Calculated properties

titanium disilicide (TiSi2) (Fddd), solute In atoms, rich conditions defined by equilibrium with the elemental solids or by vacancy formation energies falling to zero, other intermetallic or compound phases disregarded by r2SCAN (remark: this method missed its lab check) -> equilibrium activation energy of diffusion by Si vacancies, from its most stable site (Ti-rich) 2.11 eV, equilibrium activation energy of diffusion by Si vacancies, from its most stable site (Si-rich) 2.91 eV